Simulation summary

amorphous multicomponent oxide with In, Ga and Zn cations in a mole ratio of 2:2:1, Ga atom (with a share of the trapped electrons; neighbours O at 1.89, 1.90 and 1.90 Å; nearest metal In at 2.59 Å; 2.83 Å from the defect) at interstitial H (charge -1; as a hydroxyl; nearest metals Zn at 2.3 Å, Zn at 2.4 Å, Ga at 2.7 Å, Zn at 2.7 Å and Ga at 2.7 Å) / r²SCAN ΔSCF (remark: not checked against measurements; a learned potential made the glass; the structure isn't a minimum in HSE06; metals trap two of the electrons, and in HSE06 such forms are almost never as stable as charge +1; without the cell's charged background, about 0.2 eV higher per unit of positive charge) / Ga 2p XPS binding energy shift vs. the mean over Ga atoms in the defect-free film: -0.51 eV
CCCHCCC(ads) on Mo(321) / optB88-vdW//rev-vdW-DF2 (remark: the same calculation in rev-vdW-DF2 missed its lab check) / ΔE_form (ref. CH4(g) and H2(g)): 6.05 eV
a-SiO2 (4.1 OH/nm²), band of the rock of CH3 bonded to C (mixed with the O-C stretch of CH3 bonded to O; C-C stretch of CH2 bonded to C and Si; the higher in wavenumber of 2 such; one mode per cell) at the reacting site after the step O-H* + Si(nPr)(OMe)3 → O-Si(nPr)(OMe)2* + MeOH, 1.5 nm² per periodic cell / r²SCAN+rVV10 (remark: one small patch, and a learned potential made the glass; the product may have lower forms) / band composition (share of the assigned motion): 24 %
amorphous multicomponent oxide with In, Ga and Zn cations in a mole ratio of 3:1:2, In atom (neighbours O at 2.03, 2.08, 2.16, 2.19 and 2.21 Å; nearest metal Zn at 3.13 Å; 2.21 Å from the defect) at an O vacancy (charge +1; the missing O was bonded to 2 In, 1 Ga and 1 Zn; nearest metals Ga at 1.8 Å, In at 2.2 Å, In at 2.6 Å, Zn at 2.7 Å and Ga at 3.7 Å) / r²SCAN (remark: not checked against measurements; a learned potential made the glass; it may ionize in a larger cell; this method's Ga and In couplings were 30 to 70% too small in two measured radicals; the isotropic part lacks core polarization; this form is never the stable one in HSE06) / a_iso(¹¹⁵In): 84.0 MHz / ¹¹⁵In HFCC (smallest-magnitude principal component): 77.0 MHz / ¹¹⁵In hyperfine coupling tensor principal component (intermediate in magnitude): 77.0 MHz / largest-magnitude eigenvalue of the In-115 hyperfine matrix: 99.0 MHz
NH2/NH-terminated amorphous Si3N4 (4.3 NH2/nm², 4.3 NH/nm²), reaction [C6H4N3]* + Ru(tmm)(CO)3 → [C6H4N3]Ru(tmm)(CO)2* + CO (Ru(tmm)(CO)3 = tricarbonyl(trimethylenemethane)ruthenium) at a full inhibitor layer of benzotriazole (bound by benzotriazole + NH2* → C6H4N3* + NH3; 3.4 per nm²), less one molecule per cell,, in-plane cell area 1.16 nm² / HSE06-D3(BJ)//r²SCAN+rVV10 (remark: not checked against measurements; from a constrained structure, not a true saddle; its edge-sharing tetrahedra may be unusually reactive; one patch of a glass that a learned potential made; the slab has a lower form) / apparent activation energy relative to the separated reactants: 1.31 eV / transition-state energy relative to the adsorbed state: 2.06 eV
a-InZnO (In:Zn = 1:1), In atom (bonded to 6 O at 2.08 to 2.41 Å), quenched structure 4, no defects / HSE06 on r²SCAN geometries (remark: such values missed their lab check, which had only other elements; a learned potential made the glass) / ¹¹⁵In NQCC (C_Q): 254 MHz
amorphous multicomponent oxide with In, Ga and Zn cations in a mole ratio of 3:2:1, O atom (bonded to 3 In; 2.86 Å from the defect) at an O vacancy (charge +2; the missing O was bonded to 3 In and 1 Ga; nearest metals In at 2.1 Å, In at 2.5 Å, In at 2.5 Å, Ga at 2.8 Å and Ga at 3.7 Å) / r²SCAN (remark: such values missed their lab check; a learned potential made the glass) / ¹⁷O quadrupolar coupling constant C_Q: 5.94 MHz / asymmetry parameter of the nuclear quadrupole interaction: 0.08
surface-bound CH3Cl on IrSi (011) in the b < a < c axis setting, Si-terminated / rev-vdW-DF2 (remark: this method missed its lab check on binding energies) / ΔG_ads (harmonic approximation, 200 °C, 10 Pa): 0.59 eV / ΔG_ads (harmonic approximation, 300 °C, 10 Pa): 0.80 eV / ΔG_ads (harmonic approximation, 400 °C, 10 Pa): 1.00 eV
dissociation of adsorbed MoOBr4 into adsorbed MoOBr3 and Br on Mo/N-terminated β-Mo2N(001) / harmonic transition-state theory on rev-vdW-DF2 (remark: this method missed its lab check on barriers) / log10 of the forward rate coefficient in s⁻¹ at 200 °C: 12.4 / log10 of the forward rate coefficient in s⁻¹ at 300 °C: 12.4 / log10 of the forward rate coefficient in s⁻¹ at 400 °C: 12.4 / 300 °C reverse rate constant per site at unit coverages, log10(k/s⁻¹): 1.8 / log10 of the reactive sticking coefficient at 300 °C: 0.0
cubic Mo3Al [Pm-3n, no. 223], free-standing (111) slab, 0.46 nm thick,, 7 atomic planes, both outermost planes Al, [1-21] transport at 300 K / PBEsol + non-self-consistent spin-orbit coupling on rescaled r²SCAN geometries (remark: not checked against measurements) / ballistic-limit G/W: 2.57 G₀/nm / ballistic electrical conductance divided by cross-section area: 0.431 ×10¹⁵ S/m² / (G_bal/A)/(G_bal/A)_bulk: 0.856 / CRTA conductivity divided by the bulk value at identical τ: 0.319
rutile TiO2–HfO2 with (001) superlattice ordering, 3 cation planes alternating with 3, at zero stress, Pm space group, undistorted rutile axes ordered a ≤ b / PBEsol (remark: not checked against measurements; functionals give different space groups; undoped rutile TiO2 comes out much too soft) / average polar shift of Ti in the a direction: 0.017 angstrom / mean Ti polar displacement along the b axis: 0.115 angstrom / mean polar off-centring of titanium along the c axis: 0.000 angstrom
cubic Al [Fm-3m, no. 225], under [111] uniaxial compressive stress / r²SCAN / lateral strain normal to both the load axis and [1-10] at 12% axial compression: 5.7 %
zinc-blende GaAs, Zn in an interstitial position, charge state +2, free-carrier scattering neglected / r²SCAN + T-matrix and Boltzmann transport (remark: this method missed its lab check on dopants that give free carriers; the defect's scattering is probably a little low) / defect density required to reduce the lattice thermal conductivity by 10% at 300 K: 9.1e+18 per cm³ / defect density required to reduce the lattice thermal conductivity by 50% at 300 K: 1.5e+20 per cm³
a-GaZnO (Ga:Zn = 1:2), O atom (bonded to 4 Zn; 2.80 Å from the defect) at interstitial H (charge +1; as a hydroxyl; nearest metals Zn at 2.5 Å, Zn at 2.5 Å, Zn at 2.5 Å, Zn at 2.9 Å and Ga at 2.9 Å) / HSE06 on r²SCAN geometries (remark: such values missed their lab check; a learned potential made the glass) / ¹⁷O quadrupolar coupling constant C_Q: -2.52 MHz
an isolated pair of neutral Ne and Al atoms, lowest electronic state found, relative to the separate atoms / scalar-relativistic LDA (remark: not checked against measurements) / energy relative to the separated atoms at R = 0.9 Å: 50.68 eV / energy relative to the separated atoms at R = 1 Å: 29.97 eV / energy relative to the separated atoms at R = 1.1 Å: 18.00 eV / energy relative to the separated atoms at R = 1.2 Å: 11.04 eV / energy relative to the separated atoms at R = 1.3 Å: 6.943 eV / energy relative to the separated atoms at R = 1.4 Å: 4.490 eV
EtSH adsorbed on bare monoclinic WO3(001), non-dissociative adsorption, θ = 0.92 nm⁻² / ωB97M-V//r²SCAN+rVV10 (remark: not checked against measurements) / binding energy to the surface (negative if bound): -1.08 eV
wurtzite AlN with Zn on 8.33% of the cation sites and Si on 8.33% of the cation sites, stress-free, one quasi-random Al40Zn4Si4N48 cell / HSE06 (remark: the same calculation in r2SCAN+rVV10 missed its lab check) / high-frequency relative permittivity ε∞ perpendicular to c: 4.24 / high-frequency dielectric constant parallel to the c axis: 4.44
an isolated pair of neutral As and Bi atoms, lowest electronic state found, classical scattering by the repulsive part of the potential, by centre-of-mass energy / scalar-relativistic r²SCAN (remark: not checked against measurements) / momentum-transfer cross section at 100 eV: 5.14 Å² / momentum-transfer cross section at 300 eV: 3.32 Å² / momentum-transfer cross section at 1000 eV: 1.90 Å² / momentum-transfer cross section at 3000 eV: 1.04 Å²
hexagonal GaN (P63mc) in which Si substitutes for 1.39% of the Ga (dopant concentration 6.1×10²⁰ cm⁻³), periodically doped with neutral impurities, r2SCAN cell parameters from before doping, excluding SOC / TASK on r²SCAN geometries (remark: the same calculation in HSE06 missed its lab check) / calculated electron-induced band gap change in the pristine host (jellium model, equal carrier density): -0.024 eV / shift of the absorption edge to higher energy in the dopant-free host with the same number of extra electrons in jellium: 1.050 eV / optical mass of the pristine host at the same free-electron density with compensating jellium: 0.362 m_e / unscreened ωp of the jellium-compensated pristine host at equal electron concentration: 1.53 eV
bare anatase TiO2(101), reaction Ti(OCH3)3* + CH3OH(g) → Ti(OCH3)4* + H* (on O) at a top Ti atom (originally bonded to 5 O), 1.55 nm² cell / rev-vdW-DF2//r²SCAN+rVV10 (remark: not checked against measurements; a state may be metastable) / ligand-uptake reaction energy: -0.45 eV
Na substitutional at the Mo site of freestanding single-layer 2H-MoS2 / r²SCAN+rVV10 (remark: a lower bound, as the guest's own compounds aren't counted; not checked against measurements) / neutral dopant formation energy in Mo-rich conditions with bcc Na as the dopant reference: 5.56 eV / neutral dopant formation energy in S-rich conditions with bcc Na as the dopant reference: 2.79 eV
amorphous multicomponent oxide with In, Ga and Zn cations in a mole ratio of 2:1:1, In atom (neighbours O at 2.16, 2.16, 2.22 and 2.34 Å; H at 1.74 Å; nearest metal In at 3.15 Å; 1.74 Å from the defect) at an O vacancy holding one H (charge +1; as H on metal; the missing O was bonded to 1 In and 2 Ga; nearest metals In at 1.9 Å, Ga at 2.4 Å, Ga at 2.7 Å, Zn at 3.2 Å and Zn at 3.3 Å) / HSE06 on r²SCAN geometries (remark: such values missed their lab check, which had only other elements; a learned potential made the glass) / ¹¹⁵In NQCC (C_Q): -425 MHz / asymmetry parameter of the nuclear quadrupole interaction: 0.57
unsupported 6-cation-layer (100) slab cleaved from ferroelectric o-Hf0.5Zr0.5O2 (Pca21), polar axis c, Hf and Zr in alternate planes, 1×2 cell, bare, doped with 2 N for O and 1 O vacancy per 51 Å² cell, dopants in the outermost cation layer at the face with the lower vacuum level before doping / r²SCAN+rVV10 (remark: this method missed its lab check; the doped film is only metastable; the doped film is only metastable with the dopants in the middle) / dopant segregation energy with respect to the film centre (negative if favourable): -0.375 eV per N
Li2La2Si3 [Cmcm], r2SCAN structure, axes a < c < b / PBEsol + Boltzmann transport with a constant mean free path (remark: the same calculation in r2SCAN missed its lab check; the mean Hall coefficient's sign depends on the scattering that is assumed; so anisotropic that a polycrystal's value can lie far from the mean) / low-field ordinary Hall constant at 295 K for a field applied along the a direction (positive if hole-like): -49.7 ×10⁻¹⁰ m³/C / initial slope dρ_H/dB of the ordinary Hall resistivity for B ∥ b at 295 K (negative if electron-like): 2.03 ×10⁻¹⁰ m³/C / low-field ordinary Hall coeff. (295 K, B ∥ c, n-type negative): 10.6 ×10⁻¹⁰ m³/C / directional mean of the ordinary Hall coefficient for ωcτ ≪ 1 at 295 K (RH < 0 for electrons): -12.4 ×10⁻¹⁰ m³/C